Computed values

KAsNb₂O₆ (space group No. 38), pressurized to 6 GPa by PET-OMAD-S (machine-learned potential) -> atomic volume 13 Å³/atom
RhSbS (space group No. 31), constrained to the RhAsS lattice by revTPSS (remark: doubtful: the gap is so narrow that the bands may be crossed or inverted) -> computed minimum direct energy gap 0.627 eV
VPt₃Se₄Te₄ (space group No. 156), magnetic moments reversed on every other (0001) plane by rVV10 -> computed band-gap energy 0.0 eV
Mn₂Fe₅In (space group No. 139) by PBEsol -> density 8.868 g/cc, mean NN distance 2.441 Å, unit cell dimension a 3.911 Å, lattice constant c 12.34 Å, average In-site bond length (14 nearest neighbors) 2.715 Å
ordered Ga₀.₂₅Al₀.₇₅P₀.₇₅Sb₀.₂₅ (space group No. 160) by PBEsol -> atomic volume 22 Å³/atom
C₁₂H₃₆Br₂P₄Tc (space group No. 121) by PBEsol -> net magnetic moment μ 0.0 μ_B/atom
brookite TiO₂ (space group No. 61), strained +1.12% in shear between [001] and [010] by PET-OMAD-S (machine-learned potential) -> strain energy per atom 0.306 meV atom⁻¹, τ_shear 0.867 GPa
Sr3Li2Fe2O5Se2 (space group I4/mmm) by PBEsol -> density 5.036 g/cc, mean NN distance 2.235 Å, unit cell dimension a 3.901 Å, lattice constant c 27.15 Å, average Li-site bond length (8 nearest neighbors) 2.633 Å
Sn2SSeTe2 (space group C2), C2 order with 100% unlike pairs by PBEsol -> unit cell dimension a 12.88 Å, b-axis lattice constant 6.273 Å, lattice constant c 4.871 Å, density 5.398 g/cc, mean NN distance 2.603 Å
BaMnO3 (space group P-3m1) by r²SCAN (remark: not the ground state) -> net magnetic moment μ 0.6 μ_B/atom
Ta₂Se₅ (space group No. 59), -1% equibiaxial strain in (001) by GLLB-SC -> CBM effective mass 0.59 mₑ
InSnO3 (space group P-31m), -0.8% biaxial strain in the (0001) plane by HSE06 -> computed minimum direct energy gap 2.537 eV, 50th-percentile optical transition energy 7.824 eV